First-principles data

A C atom (in C6H5CoO; bonded to O and Co, and to Ti of the surface) of the adsorbed product of the step CoCp(CO)2 → Co(C5H5)(CO)* + CO* on TiN(100) (clean surface) (at a coverage of 0.86/nm²) was studied in RPBE ΔSCF on r²SCAN+rVV10 geometries (remark: its lab check passed, but had no case like this; the product may have lower forms), where its E<sub>B</sub>(C 1s) (E<sub>F</sub> = 0, calibrated to one experimental line) equals 285.33 eV.
A C atom (bonded to H and 2 C) of intact adsorbed acetylacetone (enol) on amorphous HfO<sub>2</sub> with a surface fluorine density of 6.7 nm⁻² (at a coverage of 0.84/nm²) was studied in HSE06 ΔSCF on r²SCAN+rVV10 geometries (remark: its lab check passed, but had no case like this; one small patch, and a learned potential made the glass; the surface is metastable, as it has a lower form), where its C 1s binding energy (referenced to the vacuum level of the adsorbate-free surface, calibrated to one measured line) equals 291.05 eV.
A C atom (bonded to 3 H and N; one of 4 alike) of intact adsorbed SiMe2(NMe2)2 on bare hexagonal La2O3(0001) (coverage 0.83 per nm²) was studied in r²SCAN ΔSCF on r²SCAN+rVV10 geometries (remark: its lab check passed, but had no case like this; a little less sure, as it converged slowly), where its C 1s binding energy (referenced to the vacuum level of the adsorbate-free surface, calibrated to one measured line) equals 289.74 eV.
A C atom (bonded to 3 H and C) of intact adsorbed Pt(MeCp)Me3 on bare β-Si3N4(0001) (coverage 0.67 per nm²) was studied in r²SCAN ΔSCF on r²SCAN+rVV10 geometries (remark: its lab check passed, but had no case like this; the surface is metastable, as it has a lower form; partly dissociated, with a bond stretched by over 18%; at best metastable, as a reacted form is lower), where its C 1s binding energy (referenced to the vacuum level of the adsorbate-free surface, calibrated to one measured line) equals 291.16 eV.
Within r²SCAN ΔSCF on r²SCAN+rVV10 geometries, a C atom (in C2H3O2; bonded to 3 H and C) of reacted acetic acid (split into C2H3O2 (on Al) and H (on O)) on pristine am-Al<sub>2</sub>O<sub>3</sub> surface (at a coverage of 0.90/nm²) (remark: one small patch, and a learned potential made the glass; other products may be lower) is found to have a C 1s binding energy (referenced to the vacuum level of the adsorbate-free surface, calibrated to one measured line) of 291.04 eV.
A C atom (in C9H21O3Ti; bonded to H, O and 2 C; C-O 1.43 Å, C-C 1.52 Å) of the adsorbed product of the step O-H* + Ti(OiPr)4 → O-Ti(OiPr)3* + iPrOH on hydroxylated wurtzite ZnO(0001) surface with 5.6 OH per nm² in bridge sites (at a coverage of 0.92/nm²) was studied in HSE06 ΔSCF on r²SCAN+rVV10 geometries (remark: its lab check passed, but had no case like this; the slab has an unscreened polarization field; the slab's own field lowers the top's lines by roughly 0.2 eV against the substrate's; the product may have lower forms), where its C 1s binding energy (referenced to the vacuum level of the adsorbate-free surface, calibrated to one measured line) equals 289.51 eV.
Within r²SCAN ΔSCF on r²SCAN+rVV10 geometries, a C atom (in C2H6Al; bonded to 3 H and Al; one of 2 alike) of the adsorbed product of the step O-H* + AlMe3 → O-AlMe2* + CH4 on α-quartz SiO2(0001) with 9.7 geminal silanols per nm² (coverage 0.70 per nm²) (remark: its lab check passed, but had no case like this; the product may have lower forms) is found to have a C 1s binding energy (referenced to the vacuum level of the adsorbate-free surface, calibrated to one measured line) of 288.60 eV.
A C atom (in CF2; bonded to 2 F, and to Cl and Si of the surface) of reacted CF2 (turned into CClF2 (with Cl from the slab, on Si)) on fully Cl-covered Si(111) (one terminal Cl per top Si) (at a coverage of 0.87/nm²) was studied in PBEsol ΔSCF on r²SCAN+rVV10 geometries (remark: other products may be lower), where its C 1s binding energy (referenced to the vacuum level of the adsorbate-free surface, calibrated to one measured line) equals 294.74 eV.
A C atom (in C4H12NSi; bonded to 2 H, N and C; one of 2 alike) of the adsorbed product of the step O-H* + SiH2(NEt2)2 → O-SiH2(NEt2)* + HNEt2 on anatase TiO<sub>2</sub>(001) hydroxylated to 4.7 terminal OH groups/nm² (at a coverage of 0.78/nm²) was studied in r²SCAN ΔSCF on r²SCAN+rVV10 geometries (remark: its lab check passed, but had no case like this; the real surface's full reconstruction is left out; the product may have lower forms), where its C 1s binding energy (referenced to the vacuum level of the adsorbate-free surface, calibrated to one measured line) equals 290.62 eV.
A C atom (bonded to 3 H and O) of intact adsorbed SiMe3(OMe) on bare TiSi<sub>2</sub> (001) substrate (C54 phase) (at a coverage of 0.64/nm²) was studied in PBEsol ΔSCF on r²SCAN+rVV10 geometries (remark: its lab check passed, but had no case like this; the thin slab distorts; the surface is metastable, as it has a lower form; at best metastable, as a reacted form is lower; a bond of the surface opens), where its E<sub>B</sub>(C 1s) (E<sub>F</sub> = 0, calibrated to one experimental line) equals 286.91 eV.
A C atom (bonded to H, 2 C and Ir; one of 5 alike) of intact adsorbed (1,5-cyclooctadiene)(ethylcyclopentadienyl)iridium on bare Ir(111) slab (at a coverage of 0.63/nm²) was studied in RPBE ΔSCF on r²SCAN+rVV10 geometries (remark: its lab check passed, but had no case like this; partly dissociated, with a bond stretched by over 18%), where its E<sub>B</sub>(C 1s) (E<sub>F</sub> = 0, calibrated to one experimental line) equals 283.53 eV.
Within RPBE ΔSCF on r²SCAN+rVV10 geometries, a C atom (in C5MoO5; bonded to O and Mo, and to 3 Ta of the surface; one of 3 alike) of the adsorbed product of the step Mo(CO)6 → Mo(CO)5* + CO* on bare Ta(110) slab (at a coverage of 0.81/nm²) (remark: its lab check passed, but had no case like this; the product may have lower forms) is found to have an E<sub>B</sub>(C 1s) (E<sub>F</sub> = 0, calibrated to one experimental line) of 284.41 eV.